Calculations on ZrGeO<sub>4</sub> [#65] with PBE yield an electron band mass of 0.32 m_e.
With PBEsol, we obtain for Lu2RhCoC2 [Pmmm] a cell volume per atom of 14.4 Å^3/atom.
Calculations on La<sub>2</sub>MnAuAl<sub>6</sub> [#99] with PBE yield an enthalpy of formation of -0.45 eV per atom.
With PET-MAD-S 1.6 (machine-learned potential), we obtain for Sn2Sb2Te5 [P-1] (P-1 order with 50% unlike pairs) a VRH shear modulus G of 18.40 GPa, an isotropic Young's modulus in the Voigt–Reuss–Hill (VRH) scheme of 44.13 GPa, a Γ-point frequency of the computational cell's topmost phonon branch of 148.7 cm⁻¹, an energy relative to the ordered Cm structure of -3.345 meV atom⁻¹, a VRH Poisson's ratio of 0.199 and an aggregate compressional wave velocity V<sub>P</sub> of 2.852 km s⁻¹.